{"formula": "gaseous Co(MeCp)(CO)2⁺", "case": "doublet, cation of: dicarbonyl(methylcyclopentadienyl)cobalt", "xc": "ωB97X-D3(BJ)", "zero-point energy correction [eV]": 3.548}
{"formula": "gaseous ReO3Br⁻", "case": "doublet, anion of: bromotrioxorhenium", "xc": "ωB97X-D3(BJ)", "zero-point energy correction [eV]": 0.261, "lowest harmonic vibrational frequency [cm⁻¹]": 84, "harmonic wavenumber of the highest-frequency mode [cm⁻¹]": 1017}
{"formula": "gaseous InCl2⁻", "case": "singlet, anion of: indium dichloride", "xc": "ωB97X-D3(BJ)", "zero-point energy correction [eV]": 0.035}
{"formula": "gaseous PbF2⁺", "case": "doublet, cation of: lead difluoride", "xc": "ωB97X-D3(BJ)", "zero-point energy correction [eV]": 0.068}
{"formula": "gaseous ZnEt(tBu)", "case": "name: (tert-butyl)(ethyl)zinc", "xc": "ωB97X-D3(BJ)", "zero-point energy correction [eV]": 5.054}
{"formula": "gaseous ZrCp2⁻", "case": "quartet, anion of: bis(cyclopentadienyl)zirconium", "xc": "ωB97X-D3(BJ)", "zero-point energy correction [eV]": 4.522}
{"formula": "gaseous CH2tBu", "case": "name: neopentyl radical", "xc": "ωB97X-D3(BJ)", "zero-point energy correction [eV]": 3.956}
{"formula": "gaseous SnMe3(OCH2CF3)⁺", "case": "doublet, cation of: trimethyl(2,2,2-trifluoroethoxo)tin", "xc": "ωB97X-D3(BJ)", "zero-point energy correction [eV]": 4.200}
{"formula": "gaseous GeHCl", "case": "name: chlorogermylene", "xc": "ωB97X-D3(BJ)", "zero-point energy correction [eV]": 0.193}